DFT results

| Formula | Symmetry | Functional | Refractive index at 589 nm (perpendicular to the bc plane) | Refractive index at 589 nm (along b) | Refractive index at 589 nm (along c) |
|---|---|---|---|---|---|
| monoclinic NbP2NCl12 | #15 | r²SCAN+rVV10 shifted to the HSE06 gap | 1.95 | 1.98 | 1.99 |